Formula	System	Theory	Remark	²⁹Si isotropic hyperfine coupling constant [MHz]	Anisotropic ²⁹Si hyperfine constant b (A∥ = a + 2b) [MHz]
elemental silicon (Si)	Mnᵢ, charge +2, spin 5/2, about Td symmetry, nucleus: Si with 4 Si at 2.35 to 2.43 Å and 1 Mn at 2.48 Å, 2.48 Å from the atom with the most spin, mean of 4 alike	DD-PBE0 on HSE06 geometries	the isotropic part lacks core polarization	3.81	1.16